Simulation summary

Formula; Case; Functional; Remark; C_Q(⁷¹Ga) [MHz]; Asymmetry parameter η of the electric field gradient tensor
low-density non-crystalline InGaZnO4 (mass density 4.75 g/cm³); "Ga atom (bonded to 3 O; to 4 O without the defect; 1.74 Å from the defect) at an O vacancy (charge 0; the missing O was bonded to 2 In and 1 Ga; nearest metals In at 1.7 Å, Ga at 1.7 Å, In at 1.8 Å, Zn at 3.4 Å and In at 3.8 Å)"; r²SCAN; "such values missed their lab check; a learned potential made the glass"; 21.4; 0.12